Simulation summary

We ran HSE06+D3(BJ) on SbCl5 (space group P21/c) (at 1 GPa) and found that its calculated direct band gap is 2.951 eV and its directionally averaged hole effective mass (harmonic mean) is 2.096 m_e.

We ran SCAN on BaSbAsO6 (space group P312, #149) and found that its calculated direct band gap is 3.951 eV.